DFT results

Within r²SCAN, interstitial F in a stack of amorphous HfO2 between TiN(001) electrodes with 5.2 more O per nm² (8.8 Å from the electrode's outer plane at interface 1, in the amorphous HfO2, 8.6×10¹³ per cm²) (remark: one site in one model) is found to have a charge state at the electrode's Fermi level of -1 e, a number of Bader electrons that the electrode gains from the defect of -0.30, a Bader charge of the F atom of -0.77 e and a length of the F atom's shortest bond, to Hf of 2.05 Å.